Calculated properties

Task: estimate the r²SCAN result for a near-interface O vacancy complexed with 2 F atoms at a-Al2O3/β-Ga2O3(-201) (1.1 Å into β-Ga2O3 from interface 1) (remark: one site in one model; not checked against measurements).
Answer: energy required to remove 2 F as free atoms, with the charge staying at 0 7.65 eV, binding energy (positive if bound) relative to 2 free F atoms (Fermi level at mid-gap of β-Ga2O3) 7.65 eV and binding energy (positive if bound) relative to 2 free F atoms (Fermi level at the CBM of β-Ga2O3) 7.65 eV

Q: What does r²SCAN give for oxygen vacancy with 2 incorporated fluorine atoms near the interface of amorphous HfO2 on amorphous SiO2 (distance from interface 1 into the amorphous HfO2: 2.0 Å) (remark: one site in one model; a nearby site is lower; a lower state of another sort isn't counted; not checked against measurements)?
A: The energy required to remove 2 F as free atoms, with the charge staying at +1 is 9.69 eV.

Q: What does HISS give for an As vacancy with added 2 F near the interface of Al2O3 on As-terminated GaAs(001) (0.7 Å into the GaAs from interface 1, the upper As-terminated (001) face of GaAs against Al2O3) (remark: one site in one model; the defect moves or rebonds away from this site; includes a wider rearrangement of the stack; not checked against measurements)?
A: The energy required to remove 2 F as free atoms, with the charge staying at +1 is 13.17 eV, the energy required to remove 2 F as free atoms, with the charge staying at 0 is 12.04 eV and the binding energy vs. 2 free F atoms (bound if > 0), Fermi energy at the valence-band maximum of GaAs is 13.17 eV.

Q: What does HISS give for an O vacancy decorated with 2 F atoms in the interfacial region of orthorhombic Hf0.5Zr0.5O2(100) on amorphous Al2O3 (distance from interface 1 into the amorphous Al2O3: 0.0 Å) (remark: one site in one model; not checked against measurements)?
A: The energy required to remove 2 F as free atoms, with the charge staying at 0 is 11.99 eV, the energy required to remove 2 F as free atoms, with the charge staying at -1 is 11.74 eV, the energy required to remove 2 F as free atoms, with the charge staying at -2 is 12.18 eV and the binding energy (positive if bound) relative to 2 free F atoms (Fermi level at the CBM of orthorhombic Hf0.5Zr0.5O2) is 12.05 eV.

Task: estimate the HSE06 result for an O vacancy with added 2 F near the interface of SiO2 on 4H-SiC(11-20) (0.6 Å into the amorphous SiO2 from interface 1) (remark: one site in one model; includes a wider rearrangement of the stack; its rebonding leaves an atom further out short of a bond; not checked against measurements).
Answer: energy required to remove 2 F as free atoms, with the charge staying at +1 8.06 eV

Q: What does HISS give for an O vacancy with added 2 F near the interface of amorphous HfO2 on amorphous Al2O3 (0.1 Å into the amorphous Al2O3 from interface 1) (remark: one site in one model; the defect moves or rebonds away from this site; a lower structure may be missing; includes a wider rearrangement of the stack; its depth differs with its charge; not checked against measurements)?
A: The energy required to remove 2 F as free atoms, with the charge staying at +2 is 6.09 eV, the −ΔE for the capture of 2 free F atoms, EF at the VBM of a-HfO2 is 6.09 eV and the Eb relative to 2 free F atoms (positive if bound), EF at midgap of a-HfO2 is 8.72 eV.

Q: What does HISS give for a missing oxygen atom with 2 added fluorine atoms near the interface of Al2O3 with the cation-terminated In0.5Ga0.5As(001) substrate (depth 0.1 Å in In0.5Ga0.5As from interface 1, upper cation-terminated In0.5Ga0.5As(001)/Al2O3 interface) (remark: one site in one model; a nearby site is lower; a lower state of another sort isn't counted; not checked against measurements)?
A: The energy required to remove 2 F as free atoms, with the charge staying at 0 is 9.27 eV, the binding energy vs. 2 free F atoms (bound if > 0), Fermi energy at the valence-band maximum of In0.5Ga0.5As is 9.27 eV, the E_bind (positive = bound) referenced to 2 F atoms in vacuum, EF = (E_VBM + E_CBM)/2 of In0.5Ga0.5As is 9.27 eV and the Eb relative to 2 isolated F atoms (Eb > 0 if bound), EF at the conduction band minimum of In0.5Ga0.5As is 9.27 eV.